DFT results

compound & symmetry & system & method & result \\
\hline
stannite Ag$_2$ZnSnTe$_4$ & - & (102) slab, slab: large & the study of adsorption in HSE06+D4 (starting from r²SCAN+rVV10's structures) & HSE06-D4 adsorption energy of CO -0.34 eV \\
Ag$_3$MnF$_7$ & P4/mnc & (001) slab, slab: large & the study of adsorption in HSE06+D4 (starting from r²SCAN+rVV10's structures) & HSE06-D4 adsorption energy of CO -1.06 eV \\
Fe$_2$Ge$_3$O$_8$ & C2/m & (100) slab & the study of adsorption in HSE06+D4 (starting from r²SCAN's structures) & HSE06-D4 adsorption energy of CO -0.74 eV; HSE06-D4 adsorption energy of H$_2$O -0.84 eV; ΔE$_{ad}$(CO) − ΔE$_{ad}$(H$_2$O) from D4-corrected HSE06 0.09 eV \\
TaNbO4 & C2/m & (001) surface & the study of adsorption in HSE06+D4 (starting from r²SCAN's structures) & HSE06-D4 adsorption energy of CO -1.03 eV \\
Ba$_4$BiAsO & I4mm & (110) slab & the study of adsorption in HSE06+D4 (starting from r²SCAN+rVV10's structures) & HSE06-D4 adsorption energy of CO -1.31 eV \\
Al$_2$Te$_5$ & C2/m & (20-1) slab & the study of adsorption in HSE06+D4 (starting from r²SCAN+rVV10's structures) & HSE06-D4 adsorption energy of CO -0.10 eV \\
La$_3$BeAlS$_7$ & P6$_3$ & (10-10) slab & the study of adsorption in HSE06+D4 (starting from r²SCAN's structures) & HSE06-D4 adsorption energy of CO -0.48 eV \\
Zr3N2 & R-3c & (01-12) surface & the study of adsorption in HSE06+D4 (starting from r²SCAN's structures) & HSE06-D4 adsorption energy of CO -2.36 eV \\
Cs$_5$P$_2$I & I4/mcm & (102) slab & the study of adsorption in HSE06+D4 (starting from r²SCAN+rVV10's structures) & HSE06-D4 adsorption energy of CO -1.30 eV \\
ordered Bi$_2$Te$_{1.5}$S$_{1.5}$ & R3m & (11-20) slab & the study of adsorption in HSE06+D4 (starting from r²SCAN+rVV10's structures) & HSE06-D4 adsorption energy of CO -0.29 eV \\
chalcopyrite cadmium tin diphosphide & - & (110) slab, slab: large & the study of adsorption in HSE06+D4 (starting from r²SCAN+rVV10's structures) & HSE06-D4 adsorption energy of CO -0.75 eV \\
Hf$_4$C$_3$ & C2/c & (24-1) slab & the study of adsorption in HSE06+D4 (starting from r²SCAN's structures) & HSE06-D4 adsorption energy of CO -4.053 eV \\